{"formula": "Ce7Pt3", "sg": "No. 186", "xc": "r2SCAN", "net spin moment [μ_B/atom]": 0.00}
{"formula": "La7Sc", "sg": "No. 225", "xc": "r2SCAN", "DOS at the Fermi level [per eV per atom]": 1.38}
{"formula": "CsLaCuO3", "sg": "C2/m", "xc": "HSE06", "calculated bandgap [eV]": 3.04}
{"formula": "Cr3InSe3", "sg": "No. 176", "xc": "r2SCAN", "energy above the convex hull [meV atom⁻¹]": 90, "cohesive energy (E_coh) [eV per atom]": 3.45, "volumetric mass density [g/cm³]": 5.41}